First-principles data

When one impact of a neutral 25 eV Ar atom on Si(100)-(2×1):Br with one Br per dimer Si atom (incident along the normal, on a line that passes 0.53 Å from Si 2.5 Å below the top and 1.39 Å from Si 3.8 Å below the top, slab at 0 K, depths below the host's highest atom, negative above it) is calculated with r²SCAN molecular dynamics (remark: one trajectory, not a mean), the instantaneous depth of the bombarding particle 1.2 fs into the trajectory is -5.17 Å, the instantaneous depth of the bombarding particle 7.1 fs into the trajectory is -4.52 Å, the instantaneous depth of the bombarding particle 13 fs into the trajectory is -3.87 Å, the instantaneous depth of the bombarding particle 19 fs into the trajectory is -3.22 Å, the instantaneous depth of the bombarding particle 25.2 fs into the trajectory is -2.58 Å and the instantaneous depth of the bombarding particle 31.6 fs into the trajectory is -1.93 Å. When one impact of a neutral 5 eV Ar atom on graphite (0001) substrate (impact at 45° to the surface normal on a slab at 0 K, incoming line at perpendicular distances of 1.47 and 0.92 Å from two uppermost C atoms, depth positive below the highest host atom and negative above) is calculated with r²SCAN molecular dynamics (remark: one trajectory, not a mean), the instantaneous depth of the bombarding particle 80.6 fs into the trajectory is -2.21 Å, the instantaneous depth of the bombarding particle 98.8 fs into the trajectory is -2.51 Å, the instantaneous depth of the bombarding particle 117 fs into the trajectory is -2.85 Å, the instantaneous depth of the bombarding particle 135.2 fs into the trajectory is -3.20 Å and the instantaneous depth of the bombarding particle 153.3 fs into the trajectory is -3.55 Å. When one impact of a neutral 6.8 eV Xe atom on clean Pt(111) (impact at 45° to the surface normal on a slab at 0 K, incoming line at perpendicular distances of 1.72 and 1.99 Å from two uppermost Pt atoms, depth positive below the highest host atom and negative above) is calculated with r²SCAN molecular dynamics (remark: one trajectory, not a mean), the instantaneous depth of the bombarding particle 135.2 fs into the trajectory is -1.96 Å, the instantaneous depth of the bombarding particle 187.8 fs into the trajectory is -2.33 Å, the instantaneous depth of the bombarding particle 237.7 fs into the trajectory is -2.97 Å, the instantaneous depth of the bombarding particle 287.2 fs into the trajectory is -3.65 Å and the instantaneous depth of the bombarding particle 336.8 fs into the trajectory is -4.32 Å. We ran r²SCAN molecular dynamics on one impact of a neutral 8 eV He atom on bare W(100) (incident along the normal, on a line that passes 0.55 Å from W at the top and 1.49 Å from W 1.5 Å below the top, slab at 0 K, depths below the host's highest atom, negative above it) (remark: one trajectory, not a mean) and found that its instantaneous depth of the bombarding particle 20.4 fs into the trajectory is -1.57 Å, its instantaneous depth of the bombarding particle 24 fs into the trajectory is -1.99 Å, its instantaneous depth of the bombarding particle 27.4 fs into the trajectory is -2.43 Å, its instantaneous depth of the bombarding particle 30.9 fs into the trajectory is -2.87 Å and its instantaneous depth of the bombarding particle 34.3 fs into the trajectory is -3.31 Å. We ran r²SCAN molecular dynamics on one impact of a neutral 50 eV Ar atom on pristine monoclinic HfO2(-111) (projectile launched perpendicular to the surface, aimed to miss oxygen 1.2 Å deep by 0.80 Å and hafnium 1.2 Å deep by 1.59 Å, 0 K substrate, depths taken from the highest host atom, negative above it) (remark: one trajectory, not a mean) and found that its instantaneous depth of the bombarding particle 0.8 fs into the trajectory is -2.92 Å, its instantaneous depth of the bombarding particle 5 fs into the trajectory is -2.27 Å, its instantaneous depth of the bombarding particle 9.2 fs into the trajectory is -1.62 Å, its instantaneous depth of the bombarding particle 13.4 fs into the trajectory is -0.97 Å, its instantaneous depth of the bombarding particle 17.7 fs into the trajectory is -0.33 Å and its instantaneous depth of the bombarding particle 22.7 fs into the trajectory is 0.31 Å. We ran r²SCAN molecular dynamics on one impact of a neutral 35 eV Ar atom on clean MgO(100) (incident along the normal, on a line that passes 1.09 Å from O at the top and 1.11 Å from Mg at the top, slab at 0 K, depths below the host's highest atom, negative above it) (remark: one trajectory, not a mean) and found that its instantaneous depth of the bombarding particle 28 fs into the trajectory is -0.71 Å, its instantaneous depth of the bombarding particle 42.1 fs into the trajectory is -0.11 Å, its instantaneous depth of the bombarding particle 113 fs into the trajectory is -0.11 Å, its instantaneous depth of the bombarding particle 141.8 fs into the trajectory is -1.27 Å, its instantaneous depth of the bombarding particle 176.4 fs into the trajectory is -3.18 Å and its instantaneous depth of the bombarding particle 198.3 fs into the trajectory is -4.46 Å. When one impact of a neutral 25 eV H atom on clean Mo(110) (at normal incidence, aiming point 0.1 Å from the highest Mo atom, line of incidence 0.10 Å from surface Mo and 1.47 Å from Mo at a depth of 2.1 Å, substrate at 0 K, depths relative to the highest substrate atom, positive into the substrate) is calculated with r²SCAN molecular dynamics (remark: one trajectory, not a mean; leaves out the loss to the electrons, which may be larger), the instantaneous depth of the bombarding particle 0.1 fs into the trajectory is -2.81 Å, the instantaneous depth of the bombarding particle 1 fs into the trajectory is -2.18 Å, the instantaneous depth of the bombarding particle 1.9 fs into the trajectory is -1.55 Å, the instantaneous depth of the bombarding particle 2.8 fs into the trajectory is -0.93 Å, the instantaneous depth of the bombarding particle 3.4 fs into the trajectory is -0.77 Å and the instantaneous depth of the bombarding particle 4.3 fs into the trajectory is -1.18 Å. When one impact of a neutral 25 eV Ar atom on amorphous SiO2 with 1.4 free OH per nm² (incident along the normal, aimed at a point 0.1 Å from the middle of the widest gap between the top atoms, on a line that passes 0.78 Å from O 3.4 Å below the top and 1.48 Å from Si 3.7 Å below the top, slab at 0 K, depths below the host's highest atom, negative above it) is calculated with r²SCAN molecular dynamics (remark: one trajectory, not a mean; a learned potential made the glass), the instantaneous depth of the bombarding particle 1.2 fs into the trajectory is -0.57 Å, the instantaneous depth of the bombarding particle 7.1 fs into the trajectory is 0.08 Å, the instantaneous depth of the bombarding particle 13 fs into the trajectory is 0.72 Å, the instantaneous depth of the bombarding particle 19.1 fs into the trajectory is 1.37 Å, the instantaneous depth of the bombarding particle 25.6 fs into the trajectory is 2.01 Å and the instantaneous depth of the bombarding particle 27.1 fs into the trajectory is 2.13 Å. When one impact of a neutral 25 eV O atom on clean Cu(111) (at normal incidence, aiming point 0.1 Å from the highest Cu atom, line of incidence 0.10 Å from surface Cu and 1.36 Å from Cu at a depth of 2.1 Å, substrate at 0 K, depths relative to the highest substrate atom, positive into the substrate) is calculated with r²SCAN molecular dynamics (remark: one trajectory, not a mean), the instantaneous depth of the bombarding particle 0.5 fs into the trajectory is -2.91 Å, the instantaneous depth of the bombarding particle 4.1 fs into the trajectory is -2.28 Å, the instantaneous depth of the bombarding particle 7.6 fs into the trajectory is -1.65 Å, the instantaneous depth of the bombarding particle 12.2 fs into the trajectory is -1.01 Å, the instantaneous depth of the bombarding particle 13.5 fs into the trajectory is -1.04 Å and the instantaneous depth of the bombarding particle 19.1 fs into the trajectory is -1.63 Å. We ran r²SCAN molecular dynamics on one impact of a neutral 5 eV H atom on rearranged form of amorphous Si3N4 with NH2 and NH (incident along the normal, on a line that passes 1.12 Å from N 4.2 Å below the top and 0.41 Å from Si 5.2 Å below the top, slab at 0 K, depths below the host's highest atom, negative above it) (remark: one trajectory, not a mean; a learned potential made the glass) and found that its instantaneous depth of the bombarding particle 12.5 fs into the trajectory is 2.89 Å, its instantaneous depth of the bombarding particle 14.6 fs into the trajectory is 3.51 Å, its instantaneous depth of the bombarding particle 18.1 fs into the trajectory is 4.22 Å, its instantaneous depth of the bombarding particle 23.1 fs into the trajectory is 3.73 Å, its instantaneous depth of the bombarding particle 34.5 fs into the trajectory is 1.89 Å and its instantaneous depth of the bombarding particle 46.3 fs into the trajectory is -0.43 Å. We ran r²SCAN molecular dynamics on one impact of a neutral 25 eV Ar atom on chlorine-terminated Si0.5Ge0.5 (100) in the 2×1 reconstruction with singly capped dimer atoms (incident along the normal, aimed at a point 0.1 Å from the highest atom, which is Cl, on a line that passes 0.10 Å from Cl 2.0 Å above the top and 0.75 Å from Ge at the top, slab at 0 K, depths below the host's highest atom, negative above it) (remark: one trajectory, not a mean) and found that its instantaneous depth of the bombarding particle 63.9 fs into the trajectory is -3.78 Å and its instantaneous depth of the bombarding particle 87.5 fs into the trajectory is -4.35 Å.